Q: What does r2SCAN give for Ta2CaS4 (Pnnm, #58) (carriers: electrons, per-atom: 0.05)?
A: The r2SCAN-calculated critical temperature for superconductivity at an electron doping level of 0.05 per atom is 0.2 K, the T_c (anisotropic, r2SCAN, 0.05 e⁻/atom doping) is 0.2 K, the λ (r2SCAN, electron doping of 0.05 e/atom) is 0.34 and the logarithmic average phonon frequency ω_log at a doping of 0.05 electrons per atom in r2SCAN is 17.5 meV.

Q: What does r2SCAN give for SnGe2Se3 (P3m1, #156) (carriers: electrons, per-atom: 0.05)?
A: The r2SCAN-calculated critical temperature for superconductivity at an electron doping level of 0.05 per atom is 3.5 K, the T_c (anisotropic, r2SCAN, 0.05 e⁻/atom doping) is 3.7 K, the λ (r2SCAN, electron doping of 0.05 e/atom) is 0.80 and the logarithmic average phonon frequency ω_log at a doping of 0.05 electrons per atom in r2SCAN is 6.6 meV.

Q: What does r2SCAN give for AlCd2CuSe4 (I-42m, #121) (carriers: electrons, per-atom: 0.05)?
A: The r2SCAN-calculated critical temperature for superconductivity at an electron doping level of 0.05 per atom is 0.0 K, the T_c (anisotropic, r2SCAN, 0.05 e⁻/atom doping) is 0.0 K, the λ (r2SCAN, electron doping of 0.05 e/atom) is 0.32 and the logarithmic average phonon frequency ω_log at a doping of 0.05 electrons per atom in r2SCAN is 9.1 meV.